First-principles data

Within HSE06, rosiaite-type CaSb<sub>2</sub>O<sub>6</sub> is found to have a calculated minimum direct band gap of 5.10 eV.
LiZn2GaO4 (space group Cmc21) was studied in r2SCAN, where its calculated minimum direct band gap equals 2.41 eV.
Tl<sub>3</sub>SeBr (space group No. 36) was studied in r2SCAN, where its calculated minimum direct band gap equals 1.20 eV.
KSc<sub>2</sub>F<sub>7</sub> (space group No. 65) was studied in r2SCAN, where its calculated minimum direct band gap equals 6.59 eV.